Simulation summary

We ran GGA-PBEsol on CoVO4 in P2/c and found that its density of states within about 0.4 eV of the Fermi level is 0.366 states/eV per atom.